DFT results

the gas-phase reaction Pt(iPr-fmd)2 → Pt(iPr-fmd) + iPr-fmd, iPr-fmd: N,N'-diisopropylformamidinato | PBE0-D3(BJ) | r_min(Pt–N), leaving ligand, reactant: 2.038 Å | d_max(Pt-N) to the leaving ligand in the reactant: 2.067 Å | cumulative Wiberg-Mayer bond order of the leaving ligand to the remaining fragment: 0.93 | QTAIM charge of the leaving ligand in the reactant: -0.37 e | bond snapping energy (electronic, unrelaxed fragments): 516 kJ/mol
gas-phase reaction Pt(iPr-amd)2 → Pt(iPr-amd) + iPr-amd, iPr-amd: N,N'-diisopropylacetamidinato | PBE0-D3(BJ) | r_min(Pt–N), leaving ligand, reactant: 2.032 Å | d_max(Pt-N) to the leaving ligand in the reactant: 2.067 Å | cumulative Wiberg-Mayer bond order of the leaving ligand to the remaining fragment: 0.94 | QTAIM charge of the leaving ligand in the reactant: -0.36 e | bond snapping energy (electronic, unrelaxed fragments): 529 kJ/mol